Within rev-vdW-DF2//r²SCAN+rVV10, the removal of one surface atom as SiBr(g) on Si(100)-(2×1) passivated with one H per dimer atom, in which 6.8 H/nm² have been swapped for Br (1.18 nm² surface cell) (remark: not checked against measurements; an upper bound) is found to have a removal energy (at the easiest site found, with any ligands taken from the surface) of 5.69 eV.